Simulation summary

the sodium indium molybdenum selenide Na$_2$In$_2$Mo$_9$Se$_{11}$ (#15) was studied in DFT-HSE06, where its calculated minimum vertical gap between the valence and conduction bands equals 1.34 eV, its ρ$_{calc}$ equals 6.12 g/cm3 and its energy above the convex hull of competing phases equals 7 meV atom⁻¹. Within DFT-PBEsol, intermetallic Ni$_4$Be$_3$Ga (#229) is found to have a bulk modulus of 192 GPa. Within DFT-r2SCAN, Li$_2$Ca$_5$MgSc$_4$O$_{11}$ (#160) is found to have a calculated bandgap of 0.00 eV. Within MS2, Zn7CrSn4N12 (Pmn21) is found to have a volume per atom of 12.7 Å^3/atom. Within DFT-r2SCAN, a (401)-oriented surface of zinc arsenide ZnAs$_6$ (#8) is found to have a surface energy per unit area of 0.34 J m-2. TeSe$_2$ (#5) was studied in Boltzmann equation in r2SCAN+rVV10, where its fractional contribution of intermode tunnelling to κ$_{ph}$ at T = 300 K from the phonon Boltzmann equation in r2SCAN equals 1.89 %, its κ$_L$ anisotropy (max/min) at 300 K from the r²SCAN phonon BTE equals 3.31, its 300 K lattice thermal conductivity (LTC) in the lowest-κ direction from r2SCAN Boltzmann transport calculations equals 1.11 W/mK, its r2SCAN BTE mode-averaged phonon linewidth normalized by frequency at 300 K equals 2.09 % and its average lattice thermal conductivity at 300 K from the Boltzmann transport equation with r2SCAN equals 2.11 W/mK. NaBi (P4/mmm) was studied in r2SCAN+rVV10, where its calculated bandgap equals 0.00 eV. Measurements on it find a band gap of 0 eV (L1_0, a metal, no gap). the zinc beryllium selenide ZnBe$_3$Se$_4$ (#215) was studied in DFT-r2SCAN, where its ρ$_{calc}$ equals 4.57 g/cm3, its energy above the convex hull of competing phases equals 25 meV atom⁻¹ and its E$_{coh}$ per atom equals 3.76 eV atom⁻¹. Within Boltzmann equation in PET-MAD, on a structure that the potential relaxed and DFT didn't, C2S (Ca$_2$SiO$_4$) (#33) (temperature: 300) is found to have an isotropic average of the lattice thermal conductivity κ$_l$ at 300 K from MLP-based BTE calculations of 1.87 W/mK, a Tr(κ$_L$)/3 of the isotope-pure crystal at 300 K from the phonon Boltzmann equation with an ML interatomic potential of 1.88 W/mK, an average fractional linewidth Γ/ω at T = 300 K from the phonon BTE with an ML potential of 3.00 %, a coherence (tunnelling) conductivity normalised to total κ$_L$ at 300 K (BTE, MLIP force constants) of 45.00 %, a four-phonon scattering fraction for heat-carrying phonons at 300 K (BTE, MLIP) of 7.0 % and a phonon MFP at 50% of cumulative κ$_L$ at 300 K from the Boltzmann transport equation with an MLIP of 9.6 nm. Within DFT-r2SCAN, intermetallic Mg$_3$Sn (#221) is found to have a total magnetic moment per atom of 0.00 μ_B/atom. MgZn2O3 (P3m1) was studied in DFT-r2SCAN, where its bulk modulus equals 141 GPa. Within DFT-HSE06, Hf$_3$OS$_5$ (#11) (carriers: electrons) is found to have a minimum eigenvalue of the electron effective mass tensor at the HSE06 level of 0.28 mₑ, a HSE06 electron effective mass along the heaviest direction of 6.72 mₑ, an assured electron DOS mass m$_{de}$ calculated with the HSE06 hybrid functional of 1.81 mₑ, a N$_v$*K* (electrons, HSE06) of 3.8, an assured Fermi surface complexity factor for electrons from HSE06 of 3.1 and a minimum same-k energy spacing from the lowest conduction band to the next near the conduction band minimum in HSE06 of 0.00 eV.